{"formula": "an isolated pair of neutral Sr and I atoms", "case": "lowest electronic state found, positive if the I end is positive", "xc": "scalar-relativistic r²SCAN", "dipole moment with the atoms 0.35 Å apart [D]": -0.85, "dipole moment with the atoms 0.4 Å apart [D]": 0.77, "dipole moment with the atoms 0.45 Å apart [D]": -0.05, "dipole moment with the atoms 0.5 Å apart [D]": -2.87, "dipole moment with the atoms 0.6 Å apart [D]": -2.77, "dipole moment with the atoms 0.7 Å apart [D]": -2.51}
{"formula": "180° DW on (11-20) in wurtzite-type Al0.917B0.083N", "case": "armchair-type inversion domain boundary, one disorder realization with 240 sites", "xc": "r²SCAN on r²SCAN+rVV10 geometries", "remark": "not checked against measurements", "wall energy [mJ/m²]": 298, "average barrier to domain-wall displacement by one step with the wall constrained to stay planar [mJ/m²]": 272}
{"formula": "alpha-Al2O3", "case": "Au dopant on an Al site, q = -2, with off-site relaxation of the gold atom", "xc": "r²SCAN + T-matrix", "remark": "not checked against measurements; the defect's scattering is probably a little low; a weak resonance can come from the cell's size", "phonon frequency at the scattering resonance [THz]": 2.4}
{"formula": "the aqueous cleavage of the Ge-Si bond of GeHF2-SiH3 (a cluster model of SiGe) by water", "case": "3 further explicit waters, in pure water, associative path", "xc": "PBE0-D3(BJ)/SMD//B3LYP-D4", "remark": "this method missed its lab check; the change with temperature is unreliable; ωB97M-V's barriers for Ge and SiGe are far above those from measured etch rates", "per-bond log10 TST rate (rate in s⁻¹) in water alone at T = 80 °C": -11.7, "per-bond log10 TST rate (rate in s⁻¹) in water alone at T = 160 °C": -8.5}
{"formula": "gaseous Os(OH)2", "case": "name: dihydroxoosmium", "xc": "B2GP-PLYP-D3(BJ)//ωB97X-D3(BJ)", "remark": "not checked against measurements; a ground state's spin is unsure; not a one-electron transition, so may not be a spectrum's first strong band", "ionization energy without geometry relaxation [eV]": 8.28}
{"formula": "first transition state for Si-N bond breaking in silicon nitride wet etching (cluster model Si(OH)3-NHSiH3, aqueous, H2O attack assisted by NH3)", "case": "3 further explicit waters, etchant at 1 mol/L, associative path; at this point: Si-O forms", "xc": "ωB97M-V/SMD//B3LYP-D4", "Wiberg bond index of the Si–N bond to the leaving group": 0.77, "intrinsic atomic orbital partial charge on the central silicon atom [e]": 1.85, "IAO charge q(N) of the leaving atom [e]": -1.19, "Wiberg bond index of the forming Si–O bond": 0.21}
{"formula": "clean surface of InGaZnO4 in the amorphous phase", "case": "surface Zn atom (bonded to 3 O, and to Cl of the adsorbate; 1.5 Å below the adsorbate-free surface's top heavy atom; one of 2 alike) beside reacted SiMe3Cl (split into C3H9Si (on O) and Cl (on Zn)), adsorption density 0.86 nm⁻²", "xc": "PBEsol ΔSCF on r²SCAN+rVV10 geometries", "remark": "its lab check passed, but had no case like this; one small patch, and a learned potential made the glass; its calibration, in a metal, may not carry over; other products may be lower", "Zn 2p3/2 BE (vs. E_vac of the adsorbate-free surface, one-point calibration to experiment) [eV]": 1027.33}
{"formula": "H-covered GaN(0001), with one In atom in the nearest like top site that isn't bonded to the site", "case": "reaction H* + H* → H2(g) (recombinative desorption) at two neighbouring top atoms (Ga-H and Ga-H), 3/4 ML H, 1.05 nm² supercell", "xc": "r²SCAN+rVV10", "remark": "this method missed its lab check on barriers; a state may be no true minimum", "energy barrier of the reverse surface reaction, from adsorbed products [eV]": 0.35}
{"formula": "gaseous MoCl(PMe3)", "case": "name: chloro(trimethylphosphine)molybdenum", "xc": "ωB97M-V//ωB97X-D3(BJ)", "cation relaxation energy (E_relaxed − E_neutral geometry) [eV]": -0.74, "anion relaxation energy (E_relaxed − E_neutral geometry) [eV]": -0.04}
{"formula": "methylated amorphous SiO2 as a model for SiOCH, with 2.8 Si–CH3 nm⁻² and 1.4 OH nm⁻²", "case": "tetrakis(dimethylamido)zirconium adsorbed, 1.45 nm² supercell", "xc": "transition-state theory on rev-vdW-DF2//r²SCAN+rVV10", "remark": "not checked against measurements; one patch of a glass that a learned potential made; the slab may have a lower form", "base-10 logarithm of the rate constant for desorption of the intact molecule in s⁻¹ at 150 °C": 11.6}
{"formula": "clean Pt(111) surface after uptake of 11.2 Br atoms/nm²", "case": "0.80 nm² surface cell", "xc": "r²SCAN+rVV10", "remark": "a rebuilt layer, which a real surface needn't reach; r2SCAN+rVV10's magnetism here may be an artefact; this method missed its lab check on level shifts", "E_vac − E_F [eV]": 6.58, "ΔWF vs. unmodified surface [eV]": 0.79}
{"formula": "gaseous Ga(CH2SiMe3)Cl2", "case": "name: dichloro(trimethylsilylmethyl)gallium", "xc": "B2GP-PLYP-D3(BJ)//ωB97X-D3(BJ)", "remark": "not checked against measurements", "adiabatic ionisation energy [eV]": 9.42, "EA_adiab [eV]": 1.19, "vertical detachment energy of the anion [eV]": 2.34}